Simulation summary

- hydroxylated monoclinic HfO2(-111), with 2.3 terminal OH and 2.3 bridging OH per nm², C atom (in C3H8AlO2; bonded to H, O and 2 C) of the adsorbed product of the step O-AlMe(OiPr)* + H2O → O-Al(OH)(OiPr)* + CH4 (earlier: AlMe2(OiPr) monomer binds at O-H and loses Me as CH4), coverage 0.76 per nm²: r2SCAN ΔSCF on r2SCAN+rVV10 geometries (remark: its lab check passed, but had no case like this; the product may have lower forms) C 1s binding energy (referenced to the vacuum level of the adsorbate-free surface, calibrated to one measured line) 291.59 eV